Computed values

| Formula | Symmetry | Functional | Result |
|---|---|---|---|
| Rb2AuH5 | I4mm | PBEsol+D3 | C33 24.18 GPa; C44 7.75 GPa; Voigt-Reuss-Hill Poisson ratio ν_VRH 0.307; polycrystalline longitudinal sound velocity 2.463 km s⁻¹; transverse acoustic velocity v_T in polycrystalline form 1.299 km s⁻¹; Debye temperature from elastic constants 163.6 K |
| TaTi2S5Se | P3m1 | r²SCAN+D3(BJ) | C33 43.63 GPa; C44 10.05 GPa; Voigt-Reuss-Hill Poisson ratio ν_VRH 0.257 |
| Al2GaPAs2 | I-4m2 | DFT-LDA | C33 119.0 GPa; C44 56.98 GPa; Voigt-Reuss-Hill Poisson ratio ν_VRH 0.269; Vickers hardness (empirical model) 6.679 GPa; polycrystalline longitudinal sound velocity 5.981 km s⁻¹; transverse acoustic velocity v_T in polycrystalline form 3.365 km s⁻¹ |
| CuTiGe | P4/nmm | GGA-PBEsol | C33 258.6 GPa; C44 69.59 GPa; ħω_p (directional average) 4.206 eV; ab-plane unscreened plasma frequency 4.127 eV; intraband plasma frequency ω_p (E ∥ c) 4.361 eV; directionally averaged resistivity–mean free path product 12.95 10⁻¹⁶ Ω m² |
| Ba2AuN | R3m | GGA-PBEsol | C33 83.34 GPa; C44 22.64 GPa; Voigt-Reuss-Hill Poisson ratio ν_VRH 0.324; polycrystalline longitudinal sound velocity 2.928 km s⁻¹; transverse acoustic velocity v_T in polycrystalline form 1.495 km s⁻¹; Debye temperature from elastic constants 166.2 K |
| Y3ScC2 | R-3m | HSE12s | C33 120.2 GPa; C44 18.75 GPa; highest Γ-point phonon frequency of the simulation cell 538.5 1/cm; mixing energy relative to Y2C and Sc2C in the R-3m structure 24.24 meV/atom; Voigt-Reuss-Hill Poisson ratio ν_VRH 0.273; polycrystalline longitudinal sound velocity 5.393 km s⁻¹ |
| Cu2CrS4 | P-42m | rVV10 | C33 36.59 GPa; C44 6.57 GPa; Voigt-Reuss-Hill Poisson ratio ν_VRH 0.287 |
| Mo3TiS6Te2 | P3m1 | r²SCAN+D3(BJ) | C33 55.48 GPa; C44 13.70 GPa; Voigt-Reuss-Hill Poisson ratio ν_VRH 0.241 |
| Ti4S7Te | R3m | r²SCAN | C33 102.8 GPa; C44 31.56 GPa; Voigt-Reuss-Hill Poisson ratio ν_VRH 0.252; polycrystalline longitudinal sound velocity 4.932 km s⁻¹; transverse acoustic velocity v_T in polycrystalline form 2.840 km s⁻¹; Debye temperature from elastic constants 341.6 K |
| AlScSi | I4/mmm | GGA-PBEsol | C33 239.2 GPa; C44 39.08 GPa; ħω_p (directional average) 4.276 eV; ab-plane unscreened plasma frequency 4.337 eV; intraband plasma frequency ω_p (E ∥ c) 4.150 eV; directionally averaged resistivity–mean free path product 14.45 10⁻¹⁶ Ω m² |
| PdTiZr | P4/nmm | optPBE-vdW | C33 152.9 GPa; C44 67.13 GPa; Voigt-Reuss-Hill Poisson ratio ν_VRH 0.339; polycrystalline longitudinal sound velocity 5.080 km s⁻¹; transverse acoustic velocity v_T in polycrystalline form 2.509 km s⁻¹; Debye temperature from elastic constants 318.3 K |
| La2Ni2SiP | P-6m2 | GGA-PBEsol | C33 153.6 GPa; C44 48.37 GPa; ħω_p (directional average) 2.905 eV; ab-plane unscreened plasma frequency 3.514 eV; directionally averaged resistivity–mean free path product 24.79 10⁻¹⁶ Ω m²; in-plane ρλ product 17.32 10⁻¹⁶ Ω m² |
| ordered Ta0.5Nb1.5CN | P3m1 | GGA-PBEsol | C33 809.4 GPa; C44 139.1 GPa; Voigt-Reuss-Hill Poisson ratio ν_VRH 0.258; polycrystalline longitudinal sound velocity 7.579 km s⁻¹; transverse acoustic velocity v_T in polycrystalline form 4.328 km s⁻¹; Debye temperature from elastic constants 644.5 K |
| In2BC2 | I4/mmm | GGA-PBEsol | C33 359.1 GPa; C44 31.12 GPa; Voigt-Reuss-Hill Poisson ratio ν_VRH 0.294; polycrystalline longitudinal sound velocity 5.289 km s⁻¹; transverse acoustic velocity v_T in polycrystalline form 2.858 km s⁻¹; Debye temperature from elastic constants 400.8 K |
| V4NbZr3Ge4 | I4mm | GGA-PBEsol | C33 332.8 GPa; C44 95.94 GPa; Voigt-Reuss-Hill Poisson ratio ν_VRH 0.307; polycrystalline longitudinal sound velocity 6.027 km s⁻¹; transverse acoustic velocity v_T in polycrystalline form 3.178 km s⁻¹; Debye temperature from elastic constants 419.4 K |
| RuInTlH6 | P312 | HSE | C33 51.57 GPa; C44 12.48 GPa; Voigt-Reuss-Hill Poisson ratio ν_VRH 0.315; polycrystalline longitudinal sound velocity 3.343 km s⁻¹; transverse acoustic velocity v_T in polycrystalline form 1.736 km s⁻¹; Debye temperature from elastic constants 247.4 K |